{"compound": "CdI₂-type ZnBr₂ layer stacked antiparallel on ZrS₂ in the AbC BaC configuration", "system": "atomic planes listed from the bottom, A/B/C for anions, layers strained to share one in-plane unit cell", "method": "rev-vdW-DF2", "remark": "not checked against measurements", "electrostatic potential offset between vacuum plateaus (top minus bottom) [mV]": 68.4, "interlayer shear frequency ωS in the rigid-layer model [cm^-1]": 13.1, "ω_LBM (rigid layers) [cm^-1]": 33.6}
{"compound": "6L WS₂ (AbA/CaC/AbA/BcB/CaC/AbA)", "system": "site order: bottom to top, uppercase = anion", "method": "HSE06-D3(BJ) on r²SCAN+rVV10 geometries", "remark": "not checked against measurements", "electrostatic potential offset between vacuum plateaus (top minus bottom) [mV]": -148.4, "out-of-plane polarization P_2D (positive upward) [pC/m]": -1.314}
{"compound": "antiparallel GaSe-type InS/ZrSe₂ heterobilayer (InS on top) in AbC/AccA stacking", "system": "atomic planes listed from the bottom, A/B/C for anions, layers strained to share one in-plane unit cell", "method": "rev-vdW-DF2", "remark": "not checked against measurements", "electrostatic potential offset between vacuum plateaus (top minus bottom) [mV]": -27.7, "interlayer shear frequency ωS in the rigid-layer model [cm^-1]": 14.9, "ω_LBM (rigid layers) [cm^-1]": 30.2}
{"compound": "antiparallel bilayer of H-WTe2 on GaS in AbbA BaB stacking", "system": "atomic planes listed from the bottom, A/B/C for anions, layers strained to share one in-plane unit cell", "method": "optB86b-vdW", "remark": "not checked against measurements", "electrostatic potential offset between vacuum plateaus (top minus bottom) [mV]": 19.7, "interlayer shear frequency ωS in the rigid-layer model [cm^-1]": 15.3, "ω_LBM (rigid layers) [cm^-1]": 27.4}
{"compound": "bilayer of BiTeCl (Cl-Bi-Te from the bottom) on BiTeCl (Te-Bi-Cl from the bottom) in AbC AcB stacking", "system": "site order: bottom to top, uppercase = anion", "method": "optB86b-vdW", "remark": "not checked against measurements", "electrostatic potential offset between vacuum plateaus (top minus bottom) [mV]": -44.2, "interlayer shear frequency ωS in the rigid-layer model [cm^-1]": 15.0, "ω_LBM (rigid layers) [cm^-1]": 23.3, "electrostatic potential offset Δφ of the upper layer relative to the lower (averaged over atomic positions) [mV]": -45.4}
{"compound": "a bilayer of SnSSe (Se-Sn-S from the bottom) on SnS2 midway between AbC AcB and AbC BaC stacking", "system": "sites lettered from the bottom, anions in capitals, strained to a common lattice", "method": "HSE06-D3(BJ) on r²SCAN+rVV10 geometries", "remark": "not checked against measurements", "electrostatic potential offset between vacuum plateaus (top minus bottom) [mV]": -297.6}
{"compound": "PtSSe (S-Pt-Se from the top) on PtSe₂ in the AbC CbA stacking", "system": "atomic planes listed from the bottom, A/B/C for anions, layers strained to share one in-plane unit cell", "method": "optB86b-vdW", "remark": "not checked against measurements", "electrostatic potential offset between vacuum plateaus (top minus bottom) [mV]": -708.3}
{"compound": "bilayer of HfSSe (S-Hf-Se from the bottom) on GaSe in AbbA AbC stacking", "system": "atomic planes listed from the bottom, A/B/C for anions, layers strained to share one in-plane unit cell", "method": "rev-vdW-DF2", "remark": "not checked against measurements", "electrostatic potential offset between vacuum plateaus (top minus bottom) [mV]": -160.7}
{"compound": "bilayer of H-MoSTe (S-Mo-Te from the bottom) in AbA BcB stacking", "system": "site order: bottom to top, uppercase = anion", "method": "optB86b-vdW", "remark": "not checked against measurements; rough, as the gap is nearly or fully closed", "electrostatic potential offset between vacuum plateaus (top minus bottom) [mV]": 2539.5, "interlayer shear frequency ωS in the rigid-layer model [cm^-1]": 20.1, "ω_LBM (rigid layers) [cm^-1]": 30.3}
{"compound": "2-QL Ga₂Te₃ film (α-In₂Se₃ prototype) with AbBcA–BaCcB stacking and an octahedral–octahedral interface", "system": "site order: bottom to top, uppercase = anion", "method": "HSE06-D3(BJ) on r²SCAN+rVV10 geometries", "remark": "not checked against measurements; a layer's own planes slip at some shifts, so it may keep its form only by symmetry", "electrostatic potential offset between vacuum plateaus (top minus bottom) [mV]": 63.8}
{"compound": "ZrSSe over ZrSe₂ (Se, Zr and S planes from the bottom up) at the AbC AbC/AbC BcA midpoint stacking", "system": "atomic planes listed from the bottom, A/B/C for anions, layers strained to share one in-plane unit cell", "method": "optB86b-vdW", "remark": "not checked against measurements", "electrostatic potential offset between vacuum plateaus (top minus bottom) [mV]": 48.2}
{"compound": "a bilayer of ZrSSe (Se-Zr-S from the bottom) on ZrS2 in AbC AcB stacking", "system": "sites lettered from the bottom, anions in capitals, strained to a common lattice", "method": "optB86b-vdW", "remark": "not checked against measurements", "electrostatic potential offset between vacuum plateaus (top minus bottom) [mV]": 80.2, "interlayer shear frequency ωS in the rigid-layer model [cm^-1]": 16.2, "ω_LBM (rigid layers) [cm^-1]": 37.6}
{"compound": "AbC CaB stacking of parallel CdCl₂ on ZrSe₂", "system": "atomic planes listed from the bottom, A/B/C for anions, layers strained to share one in-plane unit cell", "method": "rev-vdW-DF2", "remark": "not checked against measurements", "electrostatic potential offset between vacuum plateaus (top minus bottom) [mV]": 89.0}
{"compound": "SnSSe over ZrS₂ (Se, Sn and S planes from the bottom up) at the AbC AbC/AbC BcA midpoint stacking", "system": "atomic planes listed from the bottom, A/B/C for anions, layers strained to share one in-plane unit cell", "method": "optB86b-vdW", "remark": "not checked against measurements", "electrostatic potential offset between vacuum plateaus (top minus bottom) [mV]": -288.6}
{"compound": "AbbA BccB stacking of GaSe-type Ga₂SeTe (Te-Ga-Ga-Se from the bottom) on GaSe-type Ga₂SeTe (Se-Ga-Ga-Te from the bottom)", "system": "site order: bottom to top, uppercase = anion", "method": "HSE06-D3(BJ) on r²SCAN+rVV10 geometries", "remark": "not checked against measurements", "electrostatic potential offset between vacuum plateaus (top minus bottom) [mV]": -28.5}
{"compound": "a bilayer of SnSSe (Se-Sn-S from the bottom) on SnSe2 in AbC CbA stacking", "system": "sites lettered from the bottom, anions in capitals, strained to a common lattice", "method": "rev-vdW-DF2", "remark": "not checked against measurements", "electrostatic potential offset between vacuum plateaus (top minus bottom) [mV]": -318.3}
{"compound": "an antiparallel bilayer of MgBr2 on GaSe in AbbA AcB stacking", "system": "sites lettered from the bottom, anions in capitals, strained to a common lattice", "method": "rev-vdW-DF2", "remark": "not checked against measurements", "electrostatic potential offset between vacuum plateaus (top minus bottom) [mV]": 47.0}
{"compound": "stack of two WSSe monolayers with opposing dipoles (S-W-Se/Se-W-S) in the AbA BcB arrangement", "system": "+4% equibiaxial strain, bottom-up stacking notation, uppercase anions", "method": "rev-vdW-DF2", "remark": "not checked against measurements", "electrostatic potential offset between vacuum plateaus (top minus bottom) [mV]": -55.6, "interlayer shear frequency ωS in the rigid-layer model [cm^-1]": 16.2, "ω_LBM (rigid layers) [cm^-1]": 27.3, "valence band splitting at the K point (top two bands) [meV]": 67, "electrostatic potential offset Δφ of the upper layer relative to the lower (averaged over atomic positions) [mV]": -54.5}
{"compound": "bilayer of α-In2Se3-type Al2Se3 (fourfold side down) in AbBcA CbBaC stacking", "system": "site order: bottom to top, uppercase = anion", "method": "HSE06-D3(BJ) on r²SCAN+rVV10 geometries", "remark": "not checked against measurements", "electrostatic potential offset between vacuum plateaus (top minus bottom) [mV]": -3898.0}
{"compound": "a bilayer of GaSe-type Ga2SSe (S-Ga-Ga-Se from the bottom) on GaSe in AbbA AbbA stacking", "system": "sites lettered from the bottom, anions in capitals, strained to a common lattice", "method": "rev-vdW-DF2", "remark": "not checked against measurements", "electrostatic potential offset between vacuum plateaus (top minus bottom) [mV]": 279.9}
{"compound": "a bilayer of HfSSe (Se-Hf-S from the bottom) on HfSe2 in AbC CaB stacking", "system": "sites lettered from the bottom, anions in capitals, strained to a common lattice", "method": "HSE06-D3(BJ) on r²SCAN+rVV10 geometries", "remark": "not checked against measurements", "electrostatic potential offset between vacuum plateaus (top minus bottom) [mV]": 67.5}